Calculated properties

Task: estimate the r²SCAN result for Fe3Co2Al3 in R3m, #160.
Answer: density 6.58 g/cm³, formation energy ΔEcp relative to the most competing phases 112 meV/atom, cohesive energy 4.53 eV per atom and N(EF) 0.31 per eV per atom

Q: What does r2SCAN+rVV10 give for F-43m AlP(110) on Fd-3m Ca2Nb2O7(110)?
A: The W_sep is 1.04 J/m², the minimum distance across the interface d_min is 1.83 Å and the potential step due to the interface dipole is 1.56 eV.

Q: What does r2SCAN+rVV10 with HSE06 band edges give for P-3m1 Nd2O3(0001) on P4/nmm NdOCl(001) (remark: 4f levels left out)?
A: The valence band discontinuity ΔEv (positive if higher in the film) is 1.70 eV and the conduction band discontinuity ΔEc (positive if higher in the film) is 1.04 eV.

Q: What does r2SCAN+rVV10 give for rhombohedral RbDyS2 (10-11) on a cubic Si (100) substrate?
A: The W_sep is 0.996 J/m², the minimum distance across the interface d_min is 2.21 Å and the potential step due to the interface dipole is -2.29 eV.

Task: estimate the dielectric-dependent PBE0 result for the a-Sc0.9Sr0.1O1.24N0.14/GaN interface (remark: a learned potential made the glass).
Answer: calculated band gap of the dielectric 4.78 eV

Task: estimate the r²SCAN result for Zn4SeS3 (100) in P-43m, #215.
Answer: surface energy γ 0.72 J/m²

Q: What does r2SCAN+rVV10 with HSE06 band edges give for the rhombohedral LaSb5O12 (10-14)/cubic BaSnO3 (110) heterojunction?
A: The valence band discontinuity ΔEv (positive if higher in the film) is -0.177 eV and the conduction band discontinuity ΔEc (positive if higher in the film) is 1.94 eV.

Q: What does HSE give for ZnSe?
A: The HSE06 conduction-band complexity factor is 0.9, the effective mass m* of electrons along the axis of smallest mass from the HSE06 hybrid functional is 0.14 m_0, the largest principal electron effective mass (HSE06) is 0.14 m_0, the assured n-type complexity factor calculated with the HSE06 hybrid functional is 0.9, the assured conduction-band density of states effective mass at the HSE06 level is 0.14 m_0 and the smallest vertical energy difference, up to 5 eV, between the electron band and the next band near the conduction band edge in HSE06 is 4.36 eV.

Q: What does r2SCAN+rVV10 give for tetragonal Sn (100) on a tetragonal Cu2ZnGeSe4 (001) substrate, fit 2 (remark: this method failed a lab check: work of separation)?
A: The W_sep is 0.685 J/m².

Q: What does r2SCAN+rVV10 with HSE06 band edges give for a vertical LaOCl/InSe heterostructure of monolayers?
A: The conduction band discontinuity ΔEc (positive if higher in the top layer) is 1.91 eV.

Task: estimate the r2SCAN+rVV10 with HSE06 band edges result for the orthorhombic Y3TaO7 (010)/orthorhombic Bi2TeO6 (010) heterojunction.
Answer: valence band discontinuity ΔEv (positive if higher in the film) -0.0314 eV and conduction band discontinuity ΔEc (positive if higher in the film) 2.07 eV

Q: What does r2SCAN+rVV10 give for Pnnm FeP2(010) on I4/mmm Ca4Sb2O(001)?
A: The W_sep is 0.930 J/m², the minimum distance across the interface d_min is 2.77 Å and the potential step due to the interface dipole is 1.40 eV.

Task: estimate the r2SCAN with HSE06 band edges result for the HfSi3/a-ZrO2 interface (remark: a learned potential made the glass; doubtful).
Answer: ΦBp 3.98 eV

Task: estimate the r2SCAN+rVV10 result for face-centered cubic Au (111) on a rhombohedral InGaZnO4 (11-20) substrate (remark: this method failed a lab check: work of separation).
Answer: W_sep 0.973 J/m²

Q: What does r2SCAN+rVV10 give for R-3m LiRhO2(0001) on R3m MoS2(0001)?
A: The W_sep is 0.532 J/m², the minimum distance across the interface d_min is 2.71 Å and the potential step due to the interface dipole is -1.57 eV.

Q: What does r2SCAN+rVV10 give for P2/c ZnWO4(110) on R-3m LiCoO2(0001)?
A: The W_sep is 0.998 J/m², the minimum distance across the interface d_min is 1.93 Å and the potential step due to the interface dipole is 3.14 eV.

Task: estimate the r2SCAN+rVV10 with HSE06 band edges result for the TiO2 (101) [P42/mnm]/antifluorite Be2C (111) heterojunction.
Answer: valence band discontinuity ΔEv (positive if higher in the film) -2.61 eV and conduction band discontinuity ΔEc (positive if higher in the film) -1.15 eV

Task: estimate the r2SCAN+rVV10 with HSE06 band edges result for CsCl-type ErMg (110) on orthorhombic Ag2BaSnS4 (100) (remark: this method failed a lab check: a barrier's change between two metals on one substrate; 4f levels left out).
Answer: ΦBn 0.485 eV and ΦBp 0.836 eV

Q: What does r2SCAN+rVV10 give for B1 MgO (100) on a cubic BaF2 (111) substrate, fit 2?
A: The W_sep is 0.457 J/m², the minimum distance across the interface d_min is 2.00 Å and the potential step due to the interface dipole is 0.770 eV.

Q: What does r2SCAN+rVV10 give for cubic BN (100) on a tetragonal Cu2CdGeSe4 (001) substrate?
A: The W_sep is 0.613 J/m², the minimum distance across the interface d_min is 1.95 Å and the potential step due to the interface dipole is 0.0778 eV.

Q: What does r2SCAN+rVV10 give for face-centered cubic Ac (100) on an α-Th (100) substrate?
A: The W_sep is 1.59 J/m², the minimum distance across the interface d_min is 3.43 Å and the work function difference (film minus the substrate) is -0.936 eV.

Task: estimate the r2SCAN+rVV10 result for tetragonal AgYTe2 (001) on a scheelite ZrGeO4 (001) substrate.
Answer: W_sep 0.596 J/m², minimum distance across the interface d_min 2.37 Å and potential step due to the interface dipole 0.264 eV

Q: What does r2SCAN+rVV10 give for W(110) on La2SiO5(−101) (X1 oxyorthosilicate structure) (remark: this method failed a lab check: a work of adhesion's change between two substrates)?
A: The W_sep is 1.31 J/m², the min(W_sep, 2γ_metal) is 1.31 J/m² and the Young's contact angle is 132 degrees.

Task: estimate the r2SCAN+rVV10 result for D019 Ti3Al (10-10) on a tetragonal Bi2O2Se (112) substrate (remark: this method failed a lab check: work of separation).
Answer: W_sep 3.55 J/m²

Q: What does r2SCAN+rVV10 give for tetragonal Ga2Te5 (121) on a cubic ZnS (110) substrate?
A: The W_sep is 0.439 J/m², the minimum distance across the interface d_min is 2.34 Å and the potential step due to the interface dipole is -0.140 eV.

Task: estimate the r2SCAN+rVV10 result for orthorhombic Fe3C (010) on a trigonal BaMg2P2 (0001) substrate, fit 2.
Answer: minimum distance across the interface d_min 2.32 Å and potential step due to the interface dipole 1.47 eV

Q: What does r2SCAN+rVV10 with HSE06 band edges give for the tetragonal LuVO4 (100)/orthorhombic Ag2GeS3 (100) heterojunction?
A: The valence band discontinuity ΔEv (positive if higher in the film) is -2.67 eV and the conduction band discontinuity ΔEc (positive if higher in the film) is 0.134 eV.

Q: What does HSE06 with spin-orbit coupling where it matters, at 300 K give for Ba3Sn2P4 in P21/c, #14?
A: The density of states effective mass for electrons mde with the HSE06 hybrid functional is 0.63 m_0.

Q: What does r2SCAN+rVV10 give for monoclinic HfSe3 (001) on a cubic MgS (100) substrate?
A: The W_sep is 0.355 J/m², the minimum distance across the interface d_min is 3.21 Å and the potential step due to the interface dipole is -0.475 eV.

Task: estimate the r2SCAN+rVV10 result for B3 BeTe (100) on a hexagonal KSnAs (10-10) substrate.
Answer: W_sep 0.715 J/m², minimum distance across the interface d_min 2.21 Å and potential step due to the interface dipole 1.99 eV

Task: estimate the r2SCAN+rVV10 result for orthorhombic Y3TaO7 (010) on a monoclinic BiVO4 (010) substrate.
Answer: W_sep 1.25 J/m², minimum distance across the interface d_min 2.07 Å and potential step due to the interface dipole -0.203 eV

Q: What does r2SCAN+rVV10 with HSE06 band edges give for the tetragonal InGaP2 (100) [zincblende (110)]/tetragonal ZnGeP2 (101) heterojunction?
A: The valence band discontinuity ΔEv (positive if higher in the film) is 0.0797 eV and the conduction band discontinuity ΔEc (positive if higher in the film) is -0.00724 eV.